DFT results

Within AM05, LiInSeTe in I212121, No. 24 (+0.75% biaxial strain in the (001) plane) is found to have an electron effective mass of 0.21 m0.
KSr2AsI2 in P-6m2, No. 187 was studied in DFT-PBEsol, where its formation energy equals -1.46 eV/atom.
SnWS4 in P-6m2, No. 187 was studied in PBE+rVV10L (remark: doubtful: it includes the strain energy of another functional's geometry), where its formation energy equals -0.43 eV/atom.
Within PBE+D3(BJ), ordered In0.25Ga0.75S in P3m1, No. 156 is found to have a V/N of 22.5 Å3/atom.